Calculated properties

Compound	Space group	Theory	Remark	Result
HfNb2P (hafnium niobium phosphide)	Cmcm, No. 63	PBEsol	-	volume 17.0 Å^3/atom
ZrNi2Si (zirconium nickel silicide)	P63/mmc, No. 194	r2SCAN	doubtful: the differences between the cells may be largely numerical noise or rounding	density of states within about 0.2 eV of the Fermi energy 0.701 states/eV per atom